First-principles data

## ordered Si0.75Ge0.25O2 (space group P1, triclinic)
r2SCAN results
average volume per atom: 15.3 Å3/atom

## LaCeIr2Ga6 (space group Amm2, orthorhombic), -1% (001) biaxial strain
r2SCAN results
average volume per atom: 19.3 Å3/atom

## ordered Sc0.5Ga0.5N (space group P4/nmm, tetragonal)
PET-OMat-S (machine-learned potential) results
average volume per atom: 10.8 Å3/atom

## Cs2Rb3AgO2Te (space group Pmm2, orthorhombic)
GAM results
average volume per atom: 39.1 Å3/atom

## SrCaPb2TeS3 (space group Pm, monoclinic)
r2SCAN+rVV10 results
average volume per atom: 28.1 Å3/atom

## CaYRu2Si2 (space group P4mm, tetragonal)
BEEF-vdW results
average volume per atom: 19.7 Å3/atom

## BaMg2N2 (space group P-3m1, trigonal)
SCAN results
average volume per atom: 15.8 Å3/atom

## Ca4SSe2Te (space group P-4m2, tetragonal)
r2SCAN results
average volume per atom: 33.3 Å3/atom

## chalcopyrite CuBSe2 (space group I-42d), +3% uniaxial strain along [110]
PBEsol results
average volume per atom: 16.8 Å3/atom

## SnTe2 (space group R-3m, rhombohedral)
rVV10 results
remark: doubtful: it relaxed to a cell whose proportions differ from the given one's by over 8%
average volume per atom: 33.1 Å3/atom

## SnSi3 (space group R-3m), +3% biaxial strain in the (0001) plane
HSE12s results
average volume per atom: 24.5 Å3/atom

## HfSi3CGe3 (space group Pmm2, orthorhombic)
PBEsol results
average volume per atom: 19.3 Å3/atom